Calculations on Ho2Au2Sn (space group P4_2/mnm) with r2SCAN yield a ρλ figure of merit along the worst transport axis of 39.8 ×10⁻¹⁶ Ω m².

With r²SCAN+rVV10, we obtain for Tl3InGa2I6 (space group C2/m) a hull distance of 84 meV per atom, a cohesive energy per atom of 2.55 eV/atom, a density of 5.75 g/cm³ and a ΔEf with SOC of -0.466 eV/atom.

With r2SCAN, we obtain for Cr3Ni5 (space group Cmmm) a mean net atomic charge of Cr from Bader analysis of 0.66 e and a mean net atomic charge of Ni from Bader analysis of -0.40 e.

With r2SCAN, we obtain for ordered Hf0.5Zr1.5CSb (space group P3m1) a compression modulus of 145 GPa.